First-principles data

K2 Te3 Zr1 (Cmc2$_{1}$)
functional: the learned potential PET-MAD, at its own relaxed structure and not DFT's
volume of the structure optimised with an ML potential alone: 40.41 Å³/atom
formation energy of the structure optimised solely with a machine-learnt potential: -1.235 eV/atom
ML-predicted energy above hull at the ML-relaxed geometry: 7 meV atom⁻¹

Ag2 K1 S2 (I4/mmm)
functional: the learned potential PET-MAD, at its own relaxed structure and not DFT's
volume of the structure optimised with an ML potential alone: 22.21 Å³/atom
formation energy of the structure optimised solely with a machine-learnt potential: -0.485 eV/atom
ML-predicted energy above hull at the ML-relaxed geometry: 86 meV atom⁻¹

NaCoBeH6 (P3m1)
functional: a learned potential, which relaxed it where DFT didn't
volume of the structure optimised with an ML potential alone: 9.80 Å³/atom
formation energy of the structure optimised solely with a machine-learnt potential: -0.158 eV/atom
ML-predicted energy above hull at the ML-relaxed geometry: 5 meV atom⁻¹

TaIrZn (Cmcm)
functional: a learned potential, which relaxed it where DFT didn't
volume of the structure optimised with an ML potential alone: 15.60 Å³/atom
formation energy of the structure optimised solely with a machine-learnt potential: -0.464 eV/atom
ML-predicted energy above hull at the ML-relaxed geometry: 10 meV atom⁻¹

Ag2 La2 Y1 (P4/mbm)
functional: a learned potential, which relaxed it where DFT didn't
volume of the structure optimised with an ML potential alone: 28.40 Å³/atom
formation energy of the structure optimised solely with a machine-learnt potential: -0.168 eV/atom
ML-predicted energy above hull at the ML-relaxed geometry: 43 meV atom⁻¹

H9 K1 La1 W1 (P$\bar{6}$m2)
functional: a learned potential, which relaxed it where DFT didn't
volume of the structure optimised with an ML potential alone: 11.32 Å³/atom
formation energy of the structure optimised solely with a machine-learnt potential: -0.209 eV/atom
ML-predicted energy above hull at the ML-relaxed geometry: 72 meV atom⁻¹

F1 I1 La2 Si1 (C2/m)
functional: a learned potential, which relaxed it where DFT didn't
volume of the structure optimised with an ML potential alone: 26.86 Å³/atom
formation energy of the structure optimised solely with a machine-learnt potential: -1.927 eV/atom
ML-predicted energy above hull at the ML-relaxed geometry: 147 meV atom⁻¹

Ga1 Li8 Lu1 (R$\bar{3}$m)
functional: a learned potential, which relaxed it where DFT didn't
volume of the structure optimised with an ML potential alone: 19.14 Å³/atom
formation energy of the structure optimised solely with a machine-learnt potential: 0.030 eV/atom
ML-predicted energy above hull at the ML-relaxed geometry: 161 meV atom⁻¹